{"formula": "IrPd2Pt6", "sg": "C2/m", "xc": "DFT (r2SCAN)", "site-averaged Ir spin moment (incl. induced contributions) [μB]": 0.47, "site-averaged Pd spin moment (incl. induced contributions) [μB]": 0.22}
{"formula": "cubic double perovskite Ba2YIrO6", "xc": "DFT (r2SCAN)", "site-averaged Ir spin moment (incl. induced contributions) [μB]": 1.98}
{"formula": "FrFe2F6", "sg": "I4_1/amd, no. 141", "xc": "DFT (r2SCAN)", "site-averaged Fe spin moment (incl. induced contributions) [μB]": 4.43}
{"formula": "MnN2F2", "sg": "C2/m", "xc": "r²SCAN+rVV10", "site-averaged Mn spin moment (incl. induced contributions) [μB]": 5}